{"formula": "HfSi5Ge6", "sg": "P3m1", "xc": "GGA-PBEsol", "remark": "doubtful: the gap is so narrow that the bands may be crossed or inverted", "calculated direct band gap [eV]": 0.407}
{"formula": "PbCd5S2Se4", "sg": "Cm", "case": "+1.5% uniaxial deformation along [010], cell otherwise fixed", "xc": "r²SCAN", "mean nearest-neighbour (NN) spacing [Å]": 2.632, "minimum first-shell coordination distance d_min of Cd [Å]": 2.536, "largest Cd–ligand distance in the first coordination shell [Å]": 2.721}
{"formula": "TaO2", "case": "2D form", "xc": "GGA-PBE", "lowest q = 0 optical phonon frequency ν_opt (minus sign if imaginary) [cm⁻¹]": 311.8}
{"formula": "SrAl2ZrO6", "sg": "I-42m", "xc": "GGA-PBEsol", "calculated direct band gap [eV]": 2.852}
{"formula": "SrPd", "sg": "Cmcm", "xc": "LDA", "electronic density of states near the Fermi level (within about 0.2 eV) [states/eV per atom]": 0.288}
{"formula": "Sr2TiSnO6", "sg": "P4/mmm", "xc": "LDA", "remark": "doubtful: it includes the strain energy of another functional's geometry", "ΔEf [eV/atom]": -3.02}
{"formula": "Rb2Sn2O5", "sg": "P4/mmm", "xc": "r²SCAN", "remark": "doubtful: it includes the strain energy of another functional's geometry", "ΔEf [eV/atom]": -1.66}
{"formula": "Mg2Zn2TeSe3", "sg": "Fmm2", "case": "ε_biax = -0.75% in the (001) plane", "xc": "GGA-PBE", "hole effective mass (harmonic mean over directions) [m₀]": 0.359, "E_strain [meV/atom]": 0.550, "avg. in-plane stress (+ = tension) [GPa]": -0.419}